Calculated properties

Ni2Te4I in C2/m, No. 12
functional: r2SCAN+rVV10
ΔEf: -0.16 eV atom⁻¹

InSbS4 in P2/m, No. 10
functional: r2SCAN+rVV10
ΔEf: -0.40 eV atom⁻¹

Sc5TaC4 in C2, No. 5
functional: DFT-r2SCAN
ΔEf: -0.67 eV atom⁻¹

Pt8Ag in P-31m, No. 162
functional: DFT-r2SCAN
ΔEf: 0.02 eV atom⁻¹

wurtzite-stannite Cu2MgSiS4
functional: DFT-r2SCAN
ΔEf: -0.85 eV atom⁻¹

Ba2HgI6 in P21/c
functional: r2SCAN+rVV10
ΔEf: -1.49 eV atom⁻¹

Sc2NH in P3m1
functional: DFT-r2SCAN
ΔEf: -1.32 eV atom⁻¹

spinel Y2CdS4 in Fd-3m
functional: DFT-r2SCAN
ΔEf: -1.96 eV atom⁻¹

La3CuGeS7 in P6_3, No. 173
functional: DFT-HSE06
ΔEf: -1.76 eV atom⁻¹

orthorhombic barium metagermanate
functional: DFT-r2SCAN
ΔEf: -2.49 eV atom⁻¹

Ag8PbCd3Si4Te8Se8 in C2, No. 5
functional: r2SCAN+rVV10
ΔEf: -0.27 eV atom⁻¹

Nb5Sn in Cmmm
functional: DFT-r2SCAN
ΔEf: -0.12 eV atom⁻¹

Cu2CN2 in I4/mmm, No. 139
functional: DFT-r2SCAN
ΔEf: 0.38 eV atom⁻¹

AlTaO4 (aluminium tantalate) in C2/m, No. 12
functional: r2SCAN+rVV10
ΔEf: -3.24 eV atom⁻¹

Sc3Ni4Si4 in Immm, No. 71
functional: DFT-r2SCAN
ΔEf: -0.86 eV atom⁻¹

Cu3InTe4 in I-42m, No. 121
functional: r2SCAN+rVV10
ΔEf: -0.19 eV atom⁻¹

C4O2N10 in P2_1/c, No. 14
functional: r2SCAN+rVV10
ΔEf: 0.30 eV atom⁻¹

Lu8Bi7NbO32 in C2, No. 5
functional: r2SCANh
ΔEf: -2.32 eV atom⁻¹

Mg3Ir5B2 in P4/mbm, No. 127
functional: DFT-r2SCAN
ΔEf: -0.48 eV atom⁻¹

Mg2InSbO6 in R3, No. 146
functional: DFT-HSE06
ΔEf: -2.06 eV atom⁻¹

HfTi2Al4 in I4/mmm, No. 139
functional: DFT-r2SCAN
ΔEf: -0.43 eV atom⁻¹

Sr4FeO6 in R-3c
functional: DFT-r2SCAN
ΔEf: -2.61 eV atom⁻¹

La8Ti8Sb7AsO48 in P312, No. 149
functional: DFT-HSE06
ΔEf: -2.70 eV atom⁻¹

rutile-type ferrous fluoride
functional: r2SCAN+U
ΔEf: -2.54 eV atom⁻¹
lab value: formation enthalpy -706 kJ/mol (TiO2 type)

hcp cobalt metal in P6_3/mmc, No. 194, spin-restricted
functional: r2SCAN+rVV10
ΔEf: 0.52 eV atom⁻¹
lab value: Co (β, fcc, Fm-3m): formation enthalpy 0.11 kcal/mol, or 0.00477 eV/atom (298 K, relative to α hexagonal Co)

MnIn24Si11S36 in P1, No. 1
functional: r2SCAN+rVV10
ΔEf: -0.58 eV atom⁻¹

YRuAl in Pnma
functional: r2SCAN+rVV10
ΔEf: -0.58 eV atom⁻¹

SrLaCuSe3 in Pnma, No. 62
functional: DFT-r2SCAN
ΔEf: -1.82 eV atom⁻¹

Ba4H6O in P4_2/nmc, No. 137
functional: DFT-r2SCAN
ΔEf: -0.99 eV atom⁻¹

LaTi2Ir2 in I4/mmm, No. 139
functional: DFT-r2SCAN
ΔEf: -0.88 eV atom⁻¹

SrNiSn2 in Cmcm
functional: r2SCAN+rVV10
ΔEf: -0.55 eV atom⁻¹

NaGeAs in P6_3mc, No. 186
functional: DFT-r2SCAN
ΔEf: -0.36 eV atom⁻¹